DFT results

Task: estimate the PW91 result for the (110) surface of CsCl-type LiAg in Pm-3m (thickness t = 11.1 Å) (remark: doubtful: it includes the strain energy of another functional's geometry).
Answer: surface energy σ 0.64 J m⁻²

Task: estimate the r2SCAN result for a neutral calcium-site vacancy (V(Ca)) in hexagonal CaCuP in P63/mmc (24-atom simulation cell).
Answer: average nearest-neighbor outward relaxation at the defect site -0.021 Å and maximum change in position of a host atom 0.079 Å

Q: What does LDA give for a neutral native silicon interstitial (Si(i)) in trigonal Mg4GeSiO8 in P3m1 (supercell size: 28 atoms, reference: pure elements) (remark: doubtful: it includes the strain energy of another functional's geometry)?
A: The defect formation energy is 2.82 eV.

Task: estimate the r2SCAN result for a neutral gallium-site vacancy (V(Ga)) in cubic LuGa3 in Pm-3m (32-atom supercell, Lu-rich conditions).
Answer: defect formation energy 0.27 eV